the reaction Ti(CH3)2Cp2(g) + 2 SiCl4(g) + 8 H2(g) → TiSi2(s) + 6 C2H4(g) + 8 HCl(g) was studied in r2SCAN+rVV10//rev-vdW-DF2 (remark: this method missed its lab check, putting depositions too far uphill), where its E_elec(products) − E_elec(reactants) equals 7.57 eV, its ΔG_rxn (200 °C, each gas at 1 bar) equals 4.96 eV, its ΔG_rxn (300 °C, each gas at 1 bar) equals 4.32 eV and its ΔG_rxn (400 °C, each gas at 1 bar) equals 3.71 eV.
An In atom (neighbours O at 2.06, 2.08, 2.18 and 2.25 Å; nearest metal In at 3.05 Å; 1.88 Å from the defect) at an O vacancy (charge +1; the missing O was bonded to 2 In and 1 Ga; nearest metals In at 1.9 Å, In at 2.2 Å, Ga at 2.9 Å, Ga at 3.2 Å and Zn at 3.2 Å) in a-InGaZnO4 at a low density of 5.53 g/cm³ was studied in LAK on r2SCAN geometries (remark: not checked against measurements; a learned potential made the glass; the isotropic part lacks core polarization; this form is never the stable one in HSE06), where its isotropic hyperfine interaction with the indium-115 nucleus equals 1562 MHz, its ¹¹⁵In hyperfine coupling tensor principal component (smallest in magnitude) equals 1485 MHz, its principal hyperfine parameter Aii of ¹¹⁵In (second largest in magnitude) equals 1490 MHz and its principal value of A(¹¹⁵In) with the largest magnitude equals 1712 MHz.
Within r2SCAN+rVV10, a shorted capacitor of wurtzite AlN (0001) between LaO-ended LaNiO3(001) electrodes (8 cation planes thick, cubic perovskite LaNiO3 strained to fit the film, abrupt single-domain model, at the interface that the polarization points away from) (remark: not checked against measurements; an electrode reconstructed) is found to have a 2D density of N(film)···La(electrode) close contacts of 21.6 per nm², a shortest distance from a film nitrogen atom to an electrode lanthanum atom of 2.62 Å, a mean contact distance d(N_film–La_electrode) of 2.92 Å, a 2D density of Al(film)···La(electrode) close contacts of 21.6 per nm², a shortest distance from a film aluminum atom to an electrode lanthanum atom of 3.00 Å and a mean contact distance d(Al_film–La_electrode) of 3.43 Å.
a freestanding (011)-oriented Hf0.5Zr0.5O2 thin film 8 cation layers thick, cut from the ferroelectric orthorhombic Pca2_1 phase (polar axis c, Hf and Zr in alternate planes, with 1 × (3 O replaced by 2 N) on each face per 37 Å² cell) was studied in PBEsol on r2SCAN+rVV10 geometries (remark: not checked against measurements; includes the effect of the field from its faces' net charge), where its surface excess energy per unit area, averaged over the top and bottom surfaces and referenced to the crystal and free NH3 and H2O at 0 K equals 3.228 J/m2 and its E_rel w.r.t. bulk monoclinic P21/c, NH3(g) and H2O(g) at 0 K equals 999.1 meV per cation.
the reaction HCOOH* → CHOH* + O* on Mo(110) precovered with 8.9 Cl per nm² (1.12 nm² cell) was studied in r2SCAN+rVV10//rev-vdW-DF2 (remark: the same calculation in rev-vdW-DF2 missed its lab check on clean surfaces' barriers; the layer rearranges into a higher form than its reference, and a lower one may exist), where its forward activation barrier from the adsorbed reactant equals 0.28 eV and its reverse activation barrier from the separately adsorbed products equals 1.16 eV.
a single Mo adatom on monolayer MoS2 under 1.5% of biaxial tension was studied in transition-state theory on PBEsol with r2SCAN+rVV10's prefactor (remark: the same calculation in r2SCAN+rVV10 missed its lab check on barriers; the adatom is metastable, as it's lower once it enters or rearranges the surface; assumes that the spin changes freely along the path), where its per-path rate constant for hopping in the lowest-barrier direction at 25 °C equals 0.030 s⁻¹, its per-path rate constant for hopping in the lowest-barrier direction at 100 °C equals 27 s⁻¹, its per-path rate constant for hopping in the lowest-barrier direction at 250 °C equals 65000 s⁻¹ and its per-path rate constant for hopping in the lowest-barrier direction at 400 °C equals 4.8e+06 s⁻¹.
Within LC-ωPBE-D3(BJ)/SMD//B3LYP-D4 with no outer waters, the aqueous-phase ligand exchange equilibrium [In(H2O)6]³⁺ + C2H3N3 ⇄ [In(C2H3N3)(H2O)5]³⁺ + H2O (ligand, in any protonation state: 1,2,4-triazole) (remark: the same calculation in ωB97M-V/SMD missed its lab check; the method's mean absolute error on like measurements is 8.8 log units) is found to have a log K for binding at 25 °C of 2.5.
the pre-reaction complex of the gas-phase oxidative addition Ru(CO)4 + CH3OH → RuH(CH3O)(CO)4 (multiplicity: singlet) was studied in PBE0-D3(BJ)//ωB97X-D3(BJ) (remark: not checked against measurements), where its ΔH_298 with respect to the isolated reactants equals -32.9 kJ/mol.
the gas-phase dissociative ionization e⁻ + AlCl3(PMe3) → AlCl3 + PMe3⁺ + 2 e⁻ was studied in r2SCAN-D4//ωB97X-D3(BJ) (remark: not checked against measurements), where its thermochemical threshold at 0 K equals 9.14 eV.
Within rev-vdW-DF2//r2SCAN+rVV10, the reaction O-MoF5* + H2O → O-MoF4(OH)* + HF (co-reactant's ligand exchange; following O-H* + MoF6 → O-MoF5* + HF; the grafted Mo is bonded to one O of the surface) on hydroxylated α-Al2O3(0001), with 15.3 bridging OH per nm² (1.37 nm² cell) (remark: not checked against measurements; other bonds change too) is found to have a reaction energy from separated reactants to separated products of -0.47 eV and an energy cost of desorbing the gaseous product from the surface of 0.15 eV.
The etch step (*Si)2(*SiH)SiH + HF(g) + HF(g) → (*Si)2(*SiH)SiF + HF(g) + H2(g) (HF replacing H, with a second HF as the proton's relay) on dimer-reconstructed Si(100)-(2×1) surface with each dimer atom capped by one H (periodic surface cell, 1.18 nm² in area) was studied in r2SCAN+rVV10, where its Si-F separation at the saddle point (bond formed in the reaction) equals 2.04 Å, its F-H separation at the saddle point (bond formed in the reaction) equals 1.10 Å, its H-H distance at the transition state (a bond that the reaction forms) equals 0.91 Å, its F-H interatomic distance at the saddle point, shorter of two bonds the reaction breaks equals 1.18 Å, its r‡(F-H), longer of two cleaved bonds equals 1.28 Å and its interatomic Si-H distance in the activated complex (bond cleaved by the reaction) equals 1.70 Å.
Within GGA-PBEsol, Hf on Mo(100) in pseudomorphic registry (remark: the same calculation in r2SCAN+rVV10 missed its lab check on wetting) is found to have a differential formation energy per atom of monolayer 1, unstrained bulk metal reference (wetting if negative) of -1.21 eV, a formation energy per atom of monolayer 2 relative to the unstrained bulk metal of 0.08 eV, a formation energy per atom of monolayer 3 relative to the unstrained bulk metal of 0.09 eV, an excess surface energy of the monolayer-covered substrate over the bare substrate, bulk-metal reference of -1.98 J/m2, a first-layer binding energy per atom with respect to isolated gas-phase atoms (positive if bound) of 8.27 eV and a first-monolayer subsurface energy relative to the surface overlayer, per atom (negative if burial is favoured) of 1.37 eV.